Simulation summary

LAK on r2SCAN geometries gives an O atom (bonded to 1 In, 2 Ga and 1 Zn; 3.49 Å from the defect) at interstitial H (charge -1; as H on metal; nearest metals Zn at 1.6 Å, In at 2.0 Å, Zn at 2.5 Å, Zn at 2.5 Å and Ga at 3.0 Å) in InGaZnO<sub>4</sub> (amorphous) (remark: such values missed their lab check; a learned potential made the glass; usually not the lowest form at this charge) a ¹⁷O C_Q of -3.18 MHz.